Computed values

Calculations on a 2D form of PbMgBr₄ (P2/m, #10) (1-layer-thick film) with HSE06+D3 yield an EA of 3.34 eV.
Calculations on a 2D form of AuPS₂ (Pm, #6) (1-layer-thick film) with HSE06+D3 (remark: doubtful) yield an EA of 3.65 eV.
Calculations on a (100)-oriented surface of GdTe₂ (P4/nmm, #129) (film thickness 8.8 Å) with PBEsol+SOC yield an EA of 4.62 eV.
Calculations on the (100) surface of HfSi2C3 (Imm2) (9.6 Å film) with DFT-LDA yield an EA of 3.66 eV.
Calculations on the (100) surface of RbSr2TaO5 (Immm) (8.0 Å film) with HSE yield an EA of 0.90 eV.
Calculations on a (101)-oriented surface of Ra₂TeH₂ (I4/mmm, #139) (film thickness 8.5 Å) with r²SCAN yield an EA of 0.52 eV.
Calculations on a 2D form of AcSbOSe₂ (P4/nmm, #129) (1-layer-thick film) with rVV10 yield an EA of 5.06 eV.
With MS-B86bl, we obtain for a (010)-oriented surface of Cu₂Y₂O₅ (C2/m, #12) (film thickness 5.8 Å) an EA of 3.75 eV.
With mBEEF, we obtain for the (11-20) surface of Cs2SnHgBr6 (R-3) (12.0 Å film) an EA of 4.70 eV.
Calculations on the (010) surface of HgZn2S3 (Fdd2) (11.7 Å film) with GGA-PBEsol yield an EA of 4.39 eV.
Calculations on the (100) surface of FrCuO2 (Cmcm) (8.2 Å film) with r²SCAN yield an EA of 2.88 eV.
Calculations on a (112̄0)-oriented surface of ordered InP₀.₇₅As₀.₂₅ (R3m, #160) (film thickness 10.5 Å) with r2SCAN+D4 yield an EA of 3.99 eV.
With BEEF-vdW, we obtain for a (100)-oriented surface of Ag₅F₄Br (I4/m, #87) (film thickness 11.7 Å) an EA of 5.09 eV.
With N12-SX, we obtain for a (001)-oriented surface of SnLa₂SrO₆ (P2₁/c, #14) (film thickness 12.0 Å) an EA of 2.28 eV.
With r2SCAN+rVV10, we obtain for a (001)-oriented surface of Rb₂Te₅ (C2/m, #12) (film thickness 5.1 Å) an EA of 2.39 eV.
With mBEEF, we obtain for the (100) surface of Mg2C3 (C2/m) (18.6 Å film) an EA of 3.07 eV.